First-principles data

We ran LDA on N_Ge (site 1 of 6) in SnGe3Si in Cm (1 in 18) (remark: doubtful: it includes the strain energy of another functional's geometry) and found that its substitution energy E_sub is 0.81 eV.

When Co substituting for Ni (4-fold site) in Y2IrNi3Ga4 in C222 (1 in 9) is calculated with MACE-MPA-0 (machine-learned potential), the substitution energy E_sub is 0.32 eV.

When Ni_Rh (next to 5 Rh and 7 Ru) in Ru5Rh7 in P2/m (1 in 14) is calculated with PBEsol, the substitution energy E_sub is 0.26 eV.

When Pb_Ga (next to 4 N) in Ga3Al2N4P in Cm (1 in 9) is calculated with LDA (remark: doubtful: it includes the strain energy of another functional's geometry), the substitution energy E_sub is 3.46 eV.